Task: estimate the harmonic transition-state theory on optB88-vdW//rev-vdW-DF2 result for the reaction Co(tmeda)Cl2* + Si* → Co(tmeda)Cl* + SiCl* on Si-terminated CoSi2(111) (tmeda: tetramethylethylenediamine) (remark: the same calculation in rev-vdW-DF2 missed its lab check on barriers; the barrier may be too low, as DFT didn't follow the whole path; a lower minimum lies just before the saddle).
Answer: base-10 logarithm of the per-site forward rate constant in s⁻¹ at 200 °C and unit coverages 11.8, base-10 logarithm of the per-site forward rate constant in s⁻¹ at 300 °C and unit coverages 11.7 and base-10 logarithm of the per-site forward rate constant in s⁻¹ at 400 °C and unit coverages 11.6

Task: estimate the harmonic transition-state theory on r²SCAN+rVV10//rev-vdW-DF2 result for the reaction Ni(CO)* → Ni* + CO* on Ni/Si-terminated NiSi(010) (axes b < a < c) (remark: the same calculation in rev-vdW-DF2 missed its lab check on barriers; the surface itself rearranges; no saddle was found on the path).
Answer: log10 of the forward rate constant in s⁻¹ at 200 °C 7.4, log10 of the forward rate constant in s⁻¹ at 300 °C 8.5, log10 of the forward rate constant in s⁻¹ at 400 °C 9.2 and log₁₀(k_−1/s⁻¹), reverse step, per site with θ = 1 for each reacting adsorbate, T = 300 °C 13.1

Q: What does harmonic transition-state theory on rev-vdW-DF2 give for the reaction CCHCHCCO* → CCHCHC* + CO* on Pt(111) (remark: this method missed its lab check on barriers)?
A: The log10 of the forward rate constant in s⁻¹ at 200 °C is 5.0, the log10 of the forward rate constant in s⁻¹ at 300 °C is 6.4, the log10 of the forward rate constant in s⁻¹ at 400 °C is 7.4 and the log₁₀(k_−1/s⁻¹), reverse step, per site with θ = 1 for each reacting adsorbate, T = 300 °C is 0.0.

Task: estimate the harmonic transition-state theory on RPBE//rev-vdW-DF2 result for the reaction Al(EtCp)I* → AlI* + (EtCp)* on Al/Ir-terminated IrAl(110) (remark: an adsorbate's ring lies on the surface, and has nearly left its metal).
Answer: log10 of the forward rate constant in s⁻¹ at 200 °C 12.1, log10 of the forward rate constant in s⁻¹ at 300 °C 12.3 and log10 of the forward rate constant in s⁻¹ at 400 °C 12.5

Q: What does harmonic transition-state theory on RPBE//rev-vdW-DF2 give for the reaction Cu(P(CH3)3)(acac)* + H* → Cu(P(CH3)3)* + Hacac* on Al/Cu-terminated θ-CuAl2(101) (Hacac: acetylacetone (enol), acac: acetylacetonate) (remark: only an estimate, as no saddle converged)?
A: The base-10 logarithm of the per-site forward rate constant in s⁻¹ at 200 °C and unit coverages is 2.8, the base-10 logarithm of the per-site forward rate constant in s⁻¹ at 300 °C and unit coverages is 4.5, the base-10 logarithm of the per-site forward rate constant in s⁻¹ at 400 °C and unit coverages is 5.8 and the log₁₀(k_−1/s⁻¹), reverse step, per site with θ = 1 for each reacting adsorbate, T = 300 °C is 7.3.

Q: What does harmonic transition-state theory on rev-vdW-DF2 give for formation of cyclo[CCH(O)CH2CH2CCHCHCH]* and H* from cyclo[CCH(O)CH2CH2CCHCHCH2]* on the Rh(100) facet (remark: this method missed its lab check on barriers)?
A: The log10 of the forward rate constant in s⁻¹ at 200 °C is 9.0, the log10 of the forward rate constant in s⁻¹ at 300 °C is 9.8, the log10 of the forward rate constant in s⁻¹ at 400 °C is 10.3 and the log₁₀(k_−1/s⁻¹), reverse step, per site with θ = 1 for each reacting adsorbate, T = 300 °C is 5.6.

Task: estimate the harmonic transition-state theory on optB88-vdW//rev-vdW-DF2 result for the reaction Hf(CH3O)(MeCp)2* → Hf(CH3O)(MeCp)* + (MeCp)* on Hf/N-terminated HfN(100) (remark: the same calculation in rev-vdW-DF2 missed its lab check on barriers; only an estimate, as no saddle converged).
Answer: log10 of the forward rate constant in s⁻¹ at 200 °C 12.7, log10 of the forward rate constant in s⁻¹ at 300 °C 12.8, log10 of the forward rate constant in s⁻¹ at 400 °C 12.9 and log₁₀(k_−1/s⁻¹), reverse step, per site with θ = 1 for each reacting adsorbate, T = 300 °C 4.9

Q: What does harmonic transition-state theory on rev-vdW-DF2 give for the elementary step Mo(C6H6)* + * → Mo* + C6H6* on Mo(110) (remark: this method missed its lab check on barriers; an adsorbate's ring lies on the surface, and has nearly left its metal)?
A: The log10 of the forward rate constant in s⁻¹ at 200 °C is 8.6, the log10 of the forward rate constant in s⁻¹ at 300 °C is 9.4 and the log10 of the forward rate constant in s⁻¹ at 400 °C is 10.0.

Task: estimate the harmonic transition-state theory on rev-vdW-DF2 result for the reaction chd* → cyclo[CH2CHCHCHCHCH]* + H* on Ru(0001) precovered with 2.0 CH2CHCHCH2 per nm² (1.02 nm² cell, chd: 1,3-cyclohexadiene) (remark: this method missed its lab check on clean surfaces' barriers; the barrier may be too high, as the path starts above the reactants' lowest state; may be too fast, as any rise to the separated fragments isn't counted).
Answer: log10 of the forward rate constant in s⁻¹ at 200 °C 10.2, log10 of the forward rate constant in s⁻¹ at 300 °C 10.7 and log10 of the forward rate constant in s⁻¹ at 400 °C 11.1

Task: estimate the harmonic transition-state theory on r²SCAN+rVV10//rev-vdW-DF2 result for the reaction Ir(acac)3* → Ir(acac)2* + acac* on Ir(111) precovered with 3.7 CO per nm² (1.61 nm² cell, acac: acetylacetonate) (remark: the same calculation in rev-vdW-DF2 missed its lab check on clean surfaces' barriers; DFT didn't follow the whole path; may be too fast, as any rise to the separated fragments isn't counted).
Answer: log10 of the forward rate constant in s⁻¹ at 200 °C -2.3, log10 of the forward rate constant in s⁻¹ at 300 °C 0.5 and log10 of the forward rate constant in s⁻¹ at 400 °C 2.4

Q: What does harmonic transition-state theory on r²SCAN+rVV10//rev-vdW-DF2 give for bond cleavage in adsorbed SiF3CH3 yielding SiF2CH3* + F* on the Mo/Si termination of tetragonal MoSi2(110) (remark: the same calculation in rev-vdW-DF2 missed its lab check on barriers; DFT didn't follow the whole path)?
A: The log10 of the forward rate constant in s⁻¹ at 200 °C is 5.2, the log10 of the forward rate constant in s⁻¹ at 300 °C is 6.4, the log10 of the forward rate constant in s⁻¹ at 400 °C is 7.3, the log₁₀(k_−1/s⁻¹), reverse step, per site with θ = 1 for each reacting adsorbate, T = 300 °C is 7.3 and the log10 of the reactive sticking coefficient at 300 °C is -5.3.

Task: estimate the harmonic transition-state theory on optB88-vdW//rev-vdW-DF2 result for Ta(CH3O)4N* dissociation into Ta(CH3O)4* and N* on the N-terminated ε-TaN(10-11) surface (remark: the same calculation in rev-vdW-DF2 missed its lab check on barriers; the saddle has no imaginary mode on a rigid slab; the barrier may be too low, as DFT didn't follow the whole path).
Answer: log10 of the forward rate constant in s⁻¹ at 200 °C 5.2, log10 of the forward rate constant in s⁻¹ at 300 °C 6.5, log10 of the forward rate constant in s⁻¹ at 400 °C 7.5 and log₁₀(k_−1/s⁻¹), reverse step, per site with θ = 1 for each reacting adsorbate, T = 300 °C 5.1

Q: What does harmonic transition-state theory on RPBE//rev-vdW-DF2 give for Al(iPr-amd)(C2H5)2* → Al(C2H5)2* + iPr-amd* on NiAl(100) (Al-terminated) (iPr-amd: N,N'-diisopropylacetamidinate) (remark: a bond is so stretched that an adsorbate may be little more than its pieces; the reactant is unbound in this method, so this means little)?
A: The log10 of the forward rate constant in s⁻¹ at 200 °C is 10.3, the log10 of the forward rate constant in s⁻¹ at 300 °C is 10.8 and the log10 of the forward rate constant in s⁻¹ at 400 °C is 11.2.

Q: What does harmonic transition-state theory on RPBE//rev-vdW-DF2 give for the reaction Al(CH3CH(CH2)CH3)2* + RuCl2(CO)3* → Al(CH3CH(CH2)CH3)2Cl* + RuCl(CO)3* on Al/Ru-terminated RuAl(110) (remark: the saddle has no imaginary mode on a rigid slab)?
A: The base-10 logarithm of the per-site forward rate constant in s⁻¹ at 200 °C and unit coverages is 8.3, the base-10 logarithm of the per-site forward rate constant in s⁻¹ at 300 °C and unit coverages is 9.0, the base-10 logarithm of the per-site forward rate constant in s⁻¹ at 400 °C and unit coverages is 9.5 and the log₁₀(k_−1/s⁻¹), reverse step, per site with θ = 1 for each reacting adsorbate, T = 300 °C is 5.4.

Q: What does harmonic transition-state theory on optB88-vdW//rev-vdW-DF2 give for the reaction AlCpCl* → Al(Cp)* + Cl* on Al/Cu-terminated η2-CuAl(001) (axes b < c < a) (remark: the same calculation in rev-vdW-DF2 missed its lab check on barriers)?
A: The log10 of the forward rate constant in s⁻¹ at 200 °C is 10.0, the log10 of the forward rate constant in s⁻¹ at 300 °C is 10.4, the log10 of the forward rate constant in s⁻¹ at 400 °C is 10.8 and the log₁₀(k_−1/s⁻¹), reverse step, per site with θ = 1 for each reacting adsorbate, T = 300 °C is 9.9.

Q: What does harmonic transition-state theory on r²SCAN+rVV10//rev-vdW-DF2 give for the reaction TiCpCl* → TiCl* + (Cp)* on Si/Ti-terminated C54-TiSi2(131) (axes a < b < c) (remark: the same calculation in rev-vdW-DF2 missed its lab check on barriers; the saddle has no imaginary mode on a rigid slab; the surface itself rearranges; DFT didn't follow the whole path)?
A: The log10 of the forward rate constant in s⁻¹ at 200 °C is -2.8, the log10 of the forward rate constant in s⁻¹ at 300 °C is -0.1, the log10 of the forward rate constant in s⁻¹ at 400 °C is 1.8 and the log₁₀(k_−1/s⁻¹), reverse step, per site with θ = 1 for each reacting adsorbate, T = 300 °C is 8.3.

Q: What does harmonic transition-state theory on rev-vdW-DF2 give for the OH* → H* + O* elementary step on the (110) facet of ZrAl3 in the D0₂₃ structure (Al termination) (remark: this method missed its lab check on barriers)?
A: The log10 of the forward rate constant in s⁻¹ at 200 °C is 4.7, the log10 of the forward rate constant in s⁻¹ at 300 °C is 6.2, the log10 of the forward rate constant in s⁻¹ at 400 °C is 7.2 and the log₁₀(k_−1/s⁻¹), reverse step, per site with θ = 1 for each reacting adsorbate, T = 300 °C is 1.2.

Task: estimate the harmonic transition-state theory on RPBE//rev-vdW-DF2 result for the reaction Sc(MeCp)3* → Sc(MeCp)2* + (MeCp)* on Al/Sc-terminated Al3Sc(111) precovered with 6.9 CH3 per nm² (2.03 nm² cell) (remark: only an estimate, as no saddle converged; may be too fast, as any rise to the separated fragments isn't counted; the reactant is unbound in this method, so this means little).
Answer: log10 of the forward rate constant in s⁻¹ at 200 °C -18.2, log10 of the forward rate constant in s⁻¹ at 300 °C -12.9 and log10 of the forward rate constant in s⁻¹ at 400 °C -9.1

Q: What does harmonic transition-state theory on RPBE//rev-vdW-DF2 give for NH2* → NH* + H* on the Al-terminated Ni2Al3(10-11) surface?
A: The log10 of the forward rate constant in s⁻¹ at 200 °C is -3.2, the log10 of the forward rate constant in s⁻¹ at 300 °C is -0.3, the log10 of the forward rate constant in s⁻¹ at 400 °C is 1.7 and the log₁₀(k_−1/s⁻¹), reverse step, per site with θ = 1 for each reacting adsorbate, T = 300 °C is -0.8.